According to RPBE//r2SCAN+rVV10, the etch step (*O)3SiF + HF(g) + H2O(g) → (*O)2SiF2 + *OH + H2O(g) (HF breaking the Si-O back bond, with H2O as the proton's relay) on α-quartz SiO2(10-10) with 7.6 vicinal silanols per nm² (1.31 nm² cell) (remark: not checked against measurements; a better way to the gas may need less; the reference surface relaxed to a lower form) has an energy to desorb the gaseous product of 0.06 eV. According to HSE06//r2SCAN+rVV10, H-adsorbed Si(111) (θ = 2.6 H/nm², clean starting surface: 2×2 with adatoms and rest atoms) (1.53 nm² cell) (remark: a rebuilt layer, which a real surface needn't reach; r2SCAN+rVV10 missed its lab check on level shifts) has a vacuum potential energy step change from the unmodified surface, relative to the deep-slab potential of -0.19 eV. According to DFT (r2SCAN), a cobalt dopant on a tantalum site in tantalum diboride [P6/mmm] (remark: not checked against measurements; the ideal crystal is unstable in this method) has a heat of solution of cobalt (references: bulk Co and bulk Ta) of 1.16 eV. According to ωB97X-D3(BJ), gaseous MoOBr2⁺ (doublet, cation of: dibromooxomolybdenum) has a harmonic wavenumber of normal mode 1 of 6 in order of increasing frequency of 70 1/cm, a harmonic wavenumber of normal mode 2 of 6 in order of increasing frequency of 146 1/cm, a harmonic wavenumber of normal mode 3 of 6 in order of increasing frequency of 226 1/cm, a harmonic wavenumber of normal mode 4 of 6 in order of increasing frequency of 332 1/cm, a harmonic wavenumber of normal mode 5 of 6 in order of increasing frequency of 406 1/cm and a harmonic wavenumber of normal mode 6 of 6 in order of increasing frequency of 1159 1/cm. At the optB88-vdW//rev-vdW-DF2 level, the H-transfer step from adsorbed CHCH2CHC to the Ir(211) surface, CHCH2CHC* → CCH2CHC* + H* (remark: the same calculation in rev-vdW-DF2 missed its lab check) shows an Ea from the adsorbed reactant of 0.38 eV. According to r2SCAN + T-matrix and Boltzmann transport, a nickel interstitial in wurtzite aluminum nitride (neutral, 1e20 defects/cm³, averaged over directions) (remark: this method missed its lab check) has a lattice thermal conductivity at 300 K with defect scattering from force-constant changes only (defect mass neglected) of 217 W/m·K. According to HSE06 on r2SCAN+rVV10 geometries, multilayer WSe2 (N = 4 layers) in AbA/BcB/CaC/AbA registry (sites lettered from the bottom, anions in capitals, in an applied vertical field D/ε0, positive upward, atoms held fixed, steps are vacuum above minus below, without the applied field's own drop) (remark: not checked against measurements) has an electrostatic potential step at D/ε0 = -2 V/nm of -4539.5 mV, an electrostatic potential step at D/ε0 = 0 V/nm of -135.1 mV and an electrostatic potential step at D/ε0 = 2 V/nm of 4269.0 mV. According to transition-state theory on r2SCAN+rVV10, a lone Ir adatom on 1.5% biaxially compressed Ru(0001) (remark: not checked against measurements) has an adatom hop rate per path along the easy diffusion direction at 25 °C of 38000 s⁻¹, an adatom hop rate per path along the easy diffusion direction at 100 °C of 1.4e+06 s⁻¹, an adatom hop rate per path along the easy diffusion direction at 250 °C of 8.9e+07 s⁻¹ and an adatom hop rate per path along the easy diffusion direction at 400 °C of 8.8e+08 s⁻¹.